DFT results

Within optB88-vdW//rev-vdW-DF2, an adlayer of iPr-amd on Al/Cu-terminated η2-CuAl(001) (axes b < c < a) (1.48 nm² cell, iPr-amd: N,N'-diisopropylacetamidinate) (remark: not checked against measurements) is found to have a mean formation energy per adsorbate (0.7 per nm², against CH4(g), NH3(g) and H2(g)) of 4.23 eV, a mean formation energy per adsorbate (1.4 per nm², against CH4(g), NH3(g) and H2(g)) of 4.16 eV and a mean formation energy per adsorbate (2.0 per nm², against CH4(g), NH3(g) and H2(g)) of 4.70 eV. atomic F adlayer on the Al/Cu-terminated θ-CuAl₂(101) surface (slab cell with a surface area of 1.41 nm²) was studied in optB88-vdW//rev-vdW-DF2 (remark: not checked against measurements; the surface itself rearranges; at best metastable in rev-vdW-DF2; may be far too high, as forms that rebuild the surface were set aside), where its mean formation energy per adsorbate (12.8 per nm², against F2(g)) equals -4.36 eV. an adlayer of MeCp on Al-terminated D023-ZrAl3(110) (slab cell with a surface area of 2.45 nm²) was studied in rev-vdW-DF2 (remark: not checked against measurements), where its mean formation energy per adsorbate (0.4 per nm², against CH4(g) and H2(g)) equals 5.30 eV, its mean formation energy per adsorbate (0.8 per nm², against CH4(g) and H2(g)) equals 5.33 eV, its mean formation energy per adsorbate (1.2 per nm², against CH4(g) and H2(g)) equals 5.32 eV, its mean formation energy per adsorbate (1.6 per nm², against CH4(g) and H2(g)) equals 5.32 eV, its mean formation energy per adsorbate (2.0 per nm², against CH4(g) and H2(g)) equals 5.34 eV and its mean formation energy per adsorbate (2.4 per nm², against CH4(g) and H2(g)) equals 5.40 eV. Within RPBE//rev-vdW-DF2, CN adlayer on the Al/Ru-terminated RuAl(110) surface (slab cell with a surface area of 1.01 nm²) (remark: not checked against measurements; at best metastable in rev-vdW-DF2; a forced packing, past saturation) is found to have a mean formation energy per adsorbate (13.8 per nm², against CH4(g), NH3(g) and H2(g)) of 4.01 eV. BH overlayer on Rh(100) (slab cell with a surface area of 1.16 nm²) was studied in r2SCAN+rVV10//rev-vdW-DF2, where its mean formation energy per adsorbate (16.3 per nm², against BH3(g) and H2(g)) equals -2.11 eV, its mean formation energy per adsorbate (21.5 per nm², against BH3(g) and H2(g)) equals -1.80 eV and its mean formation energy per adsorbate (23.2 per nm², against BH3(g) and H2(g)) equals -1.68 eV. Within rev-vdW-DF2, atomic Cl adlayer on Al-terminated Ni₂Al₃(10-11) (slab cell with a surface area of 1.21 nm²) (remark: not checked against measurements; the surface itself rearranges) is found to have a mean formation energy per adsorbate (11.6 per nm², against Cl2(g)) of -2.12 eV.